r2SCAN predicts that MgFeRhPd (#216) has an electrons per atom (filled shells, Fe 3d) of 6.4, a band centre from the Fermi level (filled shells, Fe 3d) of -4.04 eV, an electrons per atom (filled shells, Rh 4d) of 8.7, a band centre from the Fermi level (filled shells, Rh 4d) of -2.68 eV, an electrons per atom (filled shells, Pd 4d) of 9.5 and a band centre from the Fermi level (filled shells, Pd 4d) of -3.74 eV. r²SCAN+U shifted to the HSE06 gap gives WSb3(PO4)6 (#146) a calculated onset above band gap of 0.49 eV, an onset of direct absorption at 10 per μm of 1.71 eV, a direct absorption at 589 nm of 0.14 per μm and an efficiency of an ideal solar cell 0.5 μm thick by direct absorption of 10.6 %. r2SCAN gives SmMgPt (#189) an interband ε2 (3 eV) of 7.2 and an interband ε2 (5 eV) of 6.2. r2SCAN gives ZrTa2Ir9 (#123) a mean Bader basin volume (Zr) of 10.9 Å³, a mean Bader basin volume (Ta) of 11.1 Å³ and a mean Bader basin volume (Ir) of 16.4 Å³. r2SCAN gives ScAgZnIn (#216) a plasma frequency of 5.43 eV, a rms Fermi velocity of 8.18 ×10⁵ m/s and a resistivity times mean free path of 13.8 ×10⁻¹⁶ Ω m². r2SCAN predicts that MnRuRh6 (#123) (remark: metallic, and in good metals electrons carry most of the heat) has a bulk over shear modulus of 1.68, a longitudinal sound speed of 6.25 km/s, a transverse sound speed of 3.60 km/s, a mean sound speed of 3.99 km/s, a Debye temperature of 497 K and a minimum lattice thermal conductivity of 1.3 W/(m K). r²SCAN+rVV10 gives C21H13BF2N2S (#2) a quadrupole coupling size (S) of 31.4 MHz and a highest NQR line (S) of 18.1 MHz. r²SCAN+rVV10 gives Tl2NbCl6 (I4/mmm) a magnetic moment of 0.00 μB/atom. r2SCAN predicts that MgRu5Al6 (Immm) has an electrons per atom (filled shells, Ru 4d) of 7.7, a band centre from the Fermi level (filled shells, Ru 4d) of -2.21 eV, an electrons per atom (filled shells, Al 3p) of 2.1 and a band centre from the Fermi level (filled shells, Al 3p) of -3.82 eV. HSE06 predicts that C10H11N3O5 (#2) has a calculated least direct gap of 3.27 eV and a calculated band gap with spin-orbit coupling of 3.26 eV. r2SCAN gives WCrB2 (#109) an electrons per atom (filled shells, W 5d) of 4.9, a band centre from the Fermi level (filled shells, W 5d) of -4.12 eV, an electrons per atom (filled shells, Cr 3d) of 5.1, a band centre from the Fermi level (filled shells, Cr 3d) of -2.78 eV, an electrons per atom (filled shells, B 2p) of 2.5 and a band centre from the Fermi level (filled shells, B 2p) of -5.60 eV. r²SCAN+rVV10 predicts that C10H8ClN3O4 (#4) has an electrons per atom (filled shells, N 2p) of 3.0, a band centre from the valence band top (filled shells, N 2p) of -6.35 eV, an electrons per atom (filled shells, Cl 3p) of 5.0 and a band centre from the valence band top (filled shells, Cl 3p) of -2.78 eV. r²SCAN+rVV10 predicts that Hg2CdTe2Se (#36) has a bulk modulus of 46 GPa. r²SCAN+rVV10 gives Rb4ZnBi2 (#166) an electrons per atom (filled shells, Bi 6p) of 4.6 and a band centre from the valence band top (filled shells, Bi 6p) of -0.70 eV. r²SCAN+rVV10 predicts that CsLiPaSe3 (#63) has a formation energy of -1.65 eV/atom. r²SCAN+U shifted to the HSE06 gap predicts that MnSnGeO5 (C2/c) has a refractive index at long wavelengths of 1.87, an electronic permittivity of 3.48, a refractive index at 589 nm of 1.90, a birefringence at long wavelengths of 0.038, a birefringence at 589 nm of 0.039 and a Abbe number of 36.